Calculated properties

amorphous HfO2 with 6.7 OH per nm², reaction C4H12NOSi* + H2O → C4H13NOSi + OH* at a full inhibitor layer of bis(dimethylamino)dimethylsilane (bound by SiMe2(NMe2)2 + H* → SiC4H12N* + C2H7N; 1.7 per nm²), 1.19 nm² cell
functional: r2SCAN+rVV10
remark: one patch of a glass that a learned potential made
O-Hf distance of the bond formed in the reaction, in the product geometry: 2.00 angstrom

HfF4(100), ligand transfer F* + Hhfac → hfac* + HF, which hands hfac to a top Hf atom (originally bonded to 6 F), 1.52 nm² cell
functional: r2SCAN+rVV10
product-state length of the new O-Hf bond: 2.14 angstrom